First-principles data

[HSE06] Sr2SO5 (C2): hole effective mass mh* harmonically averaged over directions = 1.687 m_e
[r²SCAN] Ba2Hf2ZrO8 (C2/m) (remark: doubtful): hole effective mass mh* harmonically averaged over directions = 3.122 m_e
[PBEsol] Cs5CuBi2 (R-3m): hole effective mass mh* harmonically averaged over directions = 0.750 m_e, Hill-averaged shear modulus GH = 4.46 GPa, modulus of elasticity (Hill average) = 12.01 GPa, C11 = 23.64 GPa, C12 = 10.34 GPa
[TPSS] Mo3Te2Se4 (Cm): hole effective mass mh* harmonically averaged over directions = 1.093 m_e
[PBEsol] Cd5HgS5Se (Pm): hole effective mass mh* harmonically averaged over directions = 0.213 m_e, E_mix (ref. Cd6S5Se and Hg6S5Se, both R3m) = -0.289 meV per atom
[PBEsol] InZrF5 (Cm) (remark: doubtful): hole effective mass mh* harmonically averaged over directions = 1.372 m_e
[PBEsol] Cs3RbMg4P4 (I4mm): hole effective mass mh* harmonically averaged over directions = 0.788 m_e, E_mix (ref. CsMgP and RbMgP, both P4/nmm) = 2.448 meV per atom
[mTASK] SrPb2TeSe2 (Imm2) (remark: doubtful): hole effective mass mh* harmonically averaged over directions = 0.186 m_e
[r²SCAN] MgAl2Te4 (Ama2): hole effective mass mh* harmonically averaged over directions = 0.628 m_e
[HSE06+D3] InGaAl2S4Se2 (Cm): hole effective mass mh* harmonically averaged over directions = 0.881 m_e, E_mix (ref. InAlS2Se and GaAlS2Se, both Cmc21) = 5.931 meV per atom
[r²SCAN+D3(BJ)+SOC] ZnHfN2 (I-42d) (remark: doubtful): hole effective mass mh* harmonically averaged over directions = 1.463 m_e
[PBEsol] Rb2BaSn2Se4 (C2/m) (remark: doubtful): hole effective mass mh* harmonically averaged over directions = 0.627 m_e
[r²SCAN+D3(BJ)] Bi2O2ClBr (P4mm): hole effective mass mh* harmonically averaged over directions = 1.320 m_e
[HSE06] CsRhSe2 (R-3m) (remark: doubtful): hole effective mass mh* harmonically averaged over directions = 0.517 m_e
[HSE06] Cs2TiClBr5 (I4mm) (remark: doubtful): hole effective mass mh* harmonically averaged over directions = 1.469 m_e
[r²SCAN] Zn5CdBe2S4Te4 (Cm): hole effective mass mh* harmonically averaged over directions = 0.306 m_e, E_mix (ref. Cd3BeS2Te2 and Zn3BeS2Te2, both Pm) = -0.473 meV per atom
[PBEsol] NaLi3H12Si8O24 (P1) (remark: doubtful: the cell isn't fully relaxed): hole effective mass mh* harmonically averaged over directions = 8.593 m_e, Hill-averaged shear modulus GH = 27.86 GPa, modulus of elasticity (Hill average) = 67.00 GPa, ω_max(Γ) of the simulation cell = 3459 cm-1, E_mix (ref. NaH3Si2O6 and LiH3Si2O6, both Fdd2) = 0.451 meV per atom, Poisson's ratio νH in the Hill approximation = 0.203
[HSE03] AgCrP2S6 (P2/c), 2D sheet, 2 ML (remark: not the ground state; doubtful): hole effective mass mh* harmonically averaged over directions = 5.468 m_e
[M06-SX] Cs2SnBr3ClI2 (Fmm2) (remark: doubtful): hole effective mass mh* harmonically averaged over directions = 1.046 m_e
[r²SCAN+D3(BJ)] CaOBr (C2/m), 2D sheet, layer count 1: hole effective mass mh* harmonically averaged over directions = 0.846 m_e
[PBEsol] HfSn2GeO8 (Immm): hole effective mass mh* harmonically averaged over directions = 1.580 m_e, Hill-averaged shear modulus GH = 93.45 GPa, modulus of elasticity (Hill average) = 243.0 GPa, Poisson's ratio νH in the Hill approximation = 0.300, polycrystalline longitudinal sound velocity = 6.668 km s⁻¹
[r²SCAN+D4] ZnPSeS2 (C2/m): hole effective mass mh* harmonically averaged over directions = 0.636 m_e
[WC] Rb5ClI4 (Immm): hole effective mass mh* harmonically averaged over directions = 1.374 m_e
[PBEsol] K2SrZn2S4 (C2/m): hole effective mass mh* harmonically averaged over directions = 0.868 m_e